compound & space group & system & theory & remark & result \\
\hline
Ta2Cr & I4/mmm & (001) surface, 19.3 Å film & PBEsol+DMFT & - & max. long-lived d moment (PM state) 0.292 μ_B; largest equal-time local magnetic moment of any d shell 1.858 μ_B; quasiparticle mass enhancement factor m*/mb 1.132 \\
Mn₂FeGe₃ & Cmmm, #65 & neutral Ge on the Fe site (GeFe), 36-atom simulation cell & PBEsol+DMFT & - & max. long-lived d moment (PM state) 1.948 μ_B; largest equal-time local magnetic moment of any d shell 2.584 μ_B \\
Hf₂PdCu & P4/mmm, #123 & (110) surface, thickness t = 4.6 Å & PBEsol+DMFT & - & max. long-lived d moment (PM state) 0.032 μ_B; largest equal-time local magnetic moment of any d shell 0.835 μ_B; quasiparticle mass enhancement factor m*/mb 1.004 \\
La₆RhTe₂ & P6̄2m, #189 & - & PBEsol+DMFT & - & max. long-lived d moment (PM state) 0.051 μ_B; largest equal-time local magnetic moment of any d shell 1.220 μ_B \\
Fe₁₅Pd & Pm3̄m, #221 & neutral Fe vacancy (VFe) (site 1 of 4), 32-atom simulation cell & PBEsol+DMFT & - & max. long-lived d moment (PM state) 2.167 μ_B; largest equal-time local magnetic moment of any d shell 2.579 μ_B \\
wurtzite-derived Zn₂PN₃ & - & Ni dopant on a P site (NiP), Ni doping level: 25% & PBEsol+DMFT & - & max. long-lived d moment (PM state) 0.548 μ_B; largest equal-time local magnetic moment of any d shell 1.282 μ_B \\
CrPd₅Au₆ & Immm, #71 & (001) surface, thickness t = 6.0 Å & PBEsol+DMFT & not the ground state & max. long-lived d moment (PM state) 4.475 μ_B; largest equal-time local magnetic moment of any d shell 4.539 μ_B \\
Sc₂Mn₂Ga₂C & C2/m, #12 & - & PBEsol+DMFT & - & max. long-lived d moment (PM state) 0.606 μ_B; largest equal-time local magnetic moment of any d shell 2.082 μ_B; quasiparticle mass enhancement factor m*/mb 1.541 \\
CrAl7 & Fm-3m & - & PBEsol+DMFT & - & max. long-lived d moment (PM state) 2.953 μ_B; largest equal-time local magnetic moment of any d shell 3.331 μ_B \\
hcp Co & P63/mmc & - & PBEsol+DMFT & - & max. long-lived d moment (PM state) 0.683 μ_B; largest equal-time local magnetic moment of any d shell 1.598 μ_B \\
ScRhAu2 & I-4m2 & (100) surface, 6.1 Å film & PBEsol+DMFT & - & max. long-lived d moment (PM state) 0.090 μ_B; largest equal-time local magnetic moment of any d shell 1.142 μ_B; quasiparticle mass enhancement factor m*/mb 1.078 \\
MoCrPt₁₄ & P4/mmm, #123 & neutral Cr on the Pt site (CrPt) (site 1 of 5), 32-atom simulation cell & PBEsol+DMFT & - & max. long-lived d moment (PM state) 3.722 μ_B; largest equal-time local magnetic moment of any d shell 3.918 μ_B \\
Cr₅Ir & P4/mmm, #123 & neutral Ir vacancy (VIr), 24-atom simulation cell & PBEsol+DMFT & - & max. long-lived d moment (PM state) 0.458 μ_B; largest equal-time local magnetic moment of any d shell 2.088 μ_B \\
MnNi₅Zn₆ & Immm, #71 & - & PBEsol+DMFT & - & max. long-lived d moment (PM state) 3.080 μ_B; largest equal-time local magnetic moment of any d shell 3.286 μ_B \\
cubic Laves phase YCo₂ & Fd3̄m, #227 & - & PBEsol+DMFT & - & max. long-lived d moment (PM state) 0.408 μ_B; largest equal-time local magnetic moment of any d shell 1.507 μ_B \\
PbMn2Cl6 & P-31m & (11-20) surface, 9.7 Å film & PBEsol+DMFT & - & max. long-lived d moment (PM state) 4.872 μ_B; largest equal-time local magnetic moment of any d shell 4.885 μ_B \\
TiCl₂ & C2/m, #12 & - & PBEsol+DMFT & - & max. long-lived d moment (PM state) 0.160 μ_B; largest equal-time local magnetic moment of any d shell 1.558 μ_B \\
Cu₂CoBr₄ & I4̄2m, #121 & - & PBEsol+DMFT & - & max. long-lived d moment (PM state) 2.903 μ_B; largest equal-time local magnetic moment of any d shell 2.923 μ_B \\
rhombohedral perovskite LaCuO₃ & - & Sc dopant on a La site (ScLa), 1 in every 8 substituted & PBEsol+DMFT & - & max. long-lived d moment (PM state) 0.135 μ_B; largest equal-time local magnetic moment of any d shell 0.942 μ_B \\
Fe7Co & Fmmm & (110) surface, 5.9 Å film & PBEsol+DMFT & - & max. long-lived d moment (PM state) 1.379 μ_B; largest equal-time local magnetic moment of any d shell 2.245 μ_B; quasiparticle mass enhancement factor m*/mb 2.459 \\
Mo₃VS₅Se₃ & P3m1, #156 & neutral Se vacancy (Vac_Se) (site 2 of 3), 36-atom simulation cell & PBEsol+DMFT & - & max. long-lived d moment (PM state) 0.519 μ_B; largest equal-time local magnetic moment of any d shell 1.840 μ_B \\
NiTa₂F₁₂ & P1̄, #2 & - & PBEsol+DMFT & - & max. long-lived d moment (PM state) 1.927 μ_B; largest equal-time local magnetic moment of any d shell 1.946 μ_B \\
Fe₃Ni & R3̄m, #166 & - & PBEsol+DMFT & - & max. long-lived d moment (PM state) 2.048 μ_B; largest equal-time local magnetic moment of any d shell 2.488 μ_B \\
Ni3InSnSe2 & R-3m & - & PBEsol+DMFT & - & max. long-lived d moment (PM state) 0.068 μ_B; largest equal-time local magnetic moment of any d shell 0.981 μ_B \\